Simulation summary

Formula & Symmetry & System & Theory & Remark & Result \\
\hline
L12 TiAl$_3$ & - & - & SCAN & - & volume per atom 15.5 Å³/atom \\
ZrGeO$_4$ & Cmmm, orthorhombic & (010) in-plane biaxial strain of -2.25% & r2SCAN & - & computed electronic band gap 2.19 eV \\
ordered Ba$_{0.75}$Sr$_{0.25}$ & P$\bar{6}$m2, hexagonal & - & HISS & doubtful & average v$_F$ 2.077 10⁵ m/s \\
Pb$_3$WO$_6$ & C2/m, monoclinic & - & HSEsol & - & incompressibility 85 GPa \\
Ba$_3$S$_2$Se & P$\bar{3}$m1, trigonal & - & PBEsol & - & ε$_s$ 14.3 \\
InAl3P3As & Pm & on the lattice of GaAl3P3As & HSE06 & - & lowest optical phonon frequency at Γ (imaginary shown as negative) 57.81 cm-1 \\
Pb$_2$HfO$_4$ & P4$_2$/mbc, tetragonal & - & r2SCAN & - & theoretical density 8.636 g cm⁻³; mean distance to the closest neighbouring atom 2.126 angstrom; a 8.896 angstrom; c lattice constant 6.384 angstrom; mean distance between the lead site and the 3 closest atoms 2.245 angstrom \\
AuGaTe$_2$ & I$\bar{4}$2d, tetragonal & - & BEEF-vdW & - & lowest optical phonon frequency at Γ (imaginary shown as negative) 12.26 cm-1 \\
MgCd$_4$Hg$_3$Te$_8$ & P3m1, trigonal & - & r2SCAN & - & conduction-band effective mass 0.05 m_0 \\
MgCdHg$_2$Se$_4$ & I$\bar{4}$2m, tetragonal & uniaxial [100] strain of +1.6% & PBEsol & - & lowest optical phonon frequency at Γ (imaginary shown as negative) 23.43 cm-1 \\
YC6 & R-3m & - & LDA & - & density of states N(E) averaged over approximately E$_F$ ± 0.2 eV 0.219 states/eV per atom \\
Cd2SnSiP4 & I-4 & -1.2% biaxial strain in the (110) plane & PBEsol & - & computed minimum direct band gap 1.228 eV \\
BaCuSn$_3$ & I4mm, tetragonal & - & MACE-MPA-0 (machine-learned potential) & without LO-TO splitting & top zone-centre optical mode 165 cm-1 \\
TiNbAu & P4/nmm, tetragonal & - & SCAN+rVV10 & - & density of states N(E) averaged over approximately E$_F$ ± 0.2 eV 0.833 states/eV per atom \\
Cs2KInBr4 & P2/m & at 6 GPa & PBEsol & - & lowest optical phonon frequency at Γ (imaginary shown as negative) -37.41 cm-1; ε$_∞$ (isotropic average) 4.016; polarization-averaged long-wavelength refractive index 2.004 \\
Zn$_3$SSe$_2$ & Cmc2$_1$, orthorhombic & - & Stillinger-Weber (force field) & - & volume per atom 21.9 Å³/atom \\